{"formula": "HfO2(111) slab", "sg": "Pca2_1", "xc": "r²SCAN", "remark": "may be polar", "specific surface energy [J/m²]": 1.65}
{"formula": "sarcopside Fe3(PO4)2", "xc": "r2SCAN+U", "formation energy per atom [eV atom⁻¹]": -2.16}
{"formula": "Bi2FeGaO6", "sg": "P1", "xc": "r2SCAN+U", "calculated direct band gap [eV]": 2.52}
{"formula": "ScInS3", "sg": "R3c", "case": "(0001) surface", "xc": "r2SCAN+rVV10", "specific surface energy [J/m²]": 0.53}
{"formula": "BaAg3Cd2(30-31) slab", "sg": "P6/mmm", "xc": "r²SCAN", "specific surface energy [J/m²]": 0.69}
{"formula": "LaCoAl4", "sg": "Pmma", "xc": "isotropic Eliashberg theory in r2SCAN", "r2SCAN-based isotropic Migdal–Eliashberg critical temperature corrected for spin-orbit interaction where applicable [K]": 0.0}
{"formula": "Sr2La2MgTi3O12(010) slab", "sg": "P1", "xc": "r²SCAN", "specific surface energy [J/m²]": 1.31}
{"formula": "K2Zn(NH2)4", "sg": "P-1", "case": "(110) surface", "xc": "r2SCAN+rVV10", "specific surface energy [J/m²]": 0.20}
{"formula": "Nb5Ge3C", "sg": "P6_3/mcm", "xc": "r²SCAN", "shear modulus [GPa]": 112, "modulus of elasticity [GPa]": 283}
{"formula": "AgMg2GaSe4", "sg": "I-42m", "xc": "r2SCAN+rVV10", "magnetic moment [μB/atom]": 0.00}
{"formula": "IrV3O9", "sg": "C2/c", "xc": "r²SCAN", "V/N [Å³ per atom]": 15.4}
{"formula": "AgNi2SeO6", "sg": "P1", "xc": "r2SCAN+U", "remark": "the magnetic order is undecided", "magnetic moment [μB/atom]": 0.10}
{"formula": "Al2SiSe", "sg": "I-42d", "case": "gap: own, wavelength: 589, thickness: 500", "xc": "r²SCAN", "calculated optical absorption edge minus bandgap [eV]": 0.69, "calculated EP at the smallest direct gap [eV]": 0.07, "refractive index at 589 nm": 3.28, "optical birefringence at 589 nm": 0.088}
{"formula": "double perovskite Ca3WO6", "xc": "r2SCAN+rVV10", "highest AO figure of merit for longitudinal acoustic waves [10⁻¹⁵ s³/kg]": 0.70, "max. Brillouin FOM (n⁷p²/ρv) [10⁻⁹ m² s/kg]": 64.0, "pressure coefficient of the mean refractive index [10⁻³ per GPa]": 1.95, "maximum stress-optic constant C [per TPa]": 4.07}
{"formula": "HgGe(PO4)2(001) slab", "sg": "C2/m", "xc": "r²SCAN", "specific surface energy [J/m²]": 0.68}
{"formula": "BiSb2S3", "sg": "P-3m1", "xc": "rev-vdW-DF2", "density [g/cc]": 5.78, "energy relative to competing phases [meV per atom]": 39, "N(EF) [per eV per atom]": 0.08}
{"formula": "Ta2Pd", "sg": "Fmmm", "xc": "G0W0@r2SCAN", "G0W0 electron lifetime at 2 eV [fs]": 7.8, "electron λ_inel (2 eV, G₀W₀) [nm]": 5.0, "electron λ_inel (5 eV, G₀W₀) [nm]": 0.9, "τh at 2 eV (G₀W₀) [fs]": 5.5, "inelastic scattering length of holes at 2 eV in the G0W0 approximation [nm]": 1.7}
{"formula": "LiScO2", "sg": "I4_1/amd", "case": "temperature: 300", "xc": "Boltzmann equation in the hybrid HSE06", "average κL at 300 K (HSE06, BTE) [W/m-K]": 6.05, "HSE06 Boltzmann-transport lattice thermal conductivity κl along the poorest-conducting direction at 300 K [W/m-K]": 5.95, "max/min LTC anisotropy at 300 K (DFT-HSE06 + BTE)": 1.03, "average phonon broadening relative to mode frequency at 300 K from the BTE with the HSE06 hybrid functional [%]": 5.70, "relative coherence contribution to the lattice thermal conductivity at 300 K (BTE, HSE06) [%]": 11.31}
{"formula": "In2Sn3S7", "sg": "P21/m", "xc": "DD-r2SCANH with spin-orbit coupling", "DD-r2SCANH minimum direct gap minus fundamental gap [eV]": 0.04}
{"formula": "Sr3GaN3", "sg": "P6_3/m", "xc": "HSE06", "calculated band gap [eV]": 1.42}
{"formula": "V4SiN3", "sg": "P6_3/mmc", "xc": "PBEsol", "bulk elastic modulus [GPa]": 260}
{"formula": "La5CS4", "sg": "I4/m", "xc": "r2SCAN, with independent particles", "extinction coefficient k of the film at 365 nm": 0.74, "film RI at 365 nm": 2.22}
{"formula": "TcCo2In4(001) slab", "sg": "P4/mmm", "xc": "r²SCAN", "E_vac − EF [eV]": 3.81}
{"formula": "antiperovskite Ni3InN", "xc": "r2SCAN+rVV10", "formation energy per atom [eV atom⁻¹]": -0.17}
{"formula": "Ca6HfO8", "sg": "Fm-3m", "case": "temperature: 300", "xc": "HSE06", "κL,c (300 K, BTE, HSE06) [W/m-K]": 6.86}
{"formula": "Ni2Mn3O8", "sg": "Pmn2_1", "xc": "r2SCAN+U", "shear modulus [GPa]": 73, "modulus of elasticity [GPa]": 192}
{"formula": "SrAg2Bi2", "sg": "P4/nmm", "xc": "PBEsol", "V/N [Å³ per atom]": 27.4}
{"formula": "LaIr", "sg": "P6_3/mmc", "xc": "optB86b-vdW", "magnetic moment [μB/atom]": 0.00}
{"formula": "MgCd2ZnTe4", "sg": "I-4", "xc": "Boltzmann equation in r2SCAN+rVV10", "coherence fraction κC/(κP + κC) at 300 K from r2SCAN BTE calculations [%]": 1.58, "κL anisotropy (max/min) at 300 K from the r²SCAN phonon BTE": 1.11, "worst-direction phonon thermal conductivity kph at 300 K (Boltzmann transport, r2SCAN) [W/m-K]": 4.36, "average phonon linewidth-to-frequency ratio at 300 K from the Boltzmann transport equation with r2SCAN [%]": 1.50, "r²SCAN+rVV10 κl,avg at T = 300 K [W/m-K]": 4.67}
{"formula": "alpha-LuAlB4", "xc": "r²SCAN", "magnetic moment [μB/atom]": 0.00}
{"formula": "Mn2OF3", "sg": "Imma", "xc": "r2SCAN+U", "remark": "without scattering by spins", "κL along a at 300 K (BTE, r2SCAN+U) [W/m-K]": 7.33, "b-axis κL at 300 K from the phonon BTE with r2SCAN+U [W/m-K]": 5.30, "κph ∥ c (300 K, BTE, r2SCAN with Hubbard U) [W/m-K]": 4.54, "largest principal value of the r2SCAN+U BTE lattice thermal conductivity tensor at 300 K [W/m-K]": 7.33, "r2SCAN+U BTE mean phonon thermal conductivity at 300 K neglecting phonon-isotope scattering [W/m-K]": 5.73}
{"formula": "Cu3Au-type MnNi3", "xc": "r²SCAN", "spectral width of the hyperbolic region [eV]": 0.00, "chroma C*": 7, "L* value": 83, "a*": -6, "b* (yellowness/blueness)": 2, "lowest plasma energy ħω_p over all polarisations [eV]": 5.88}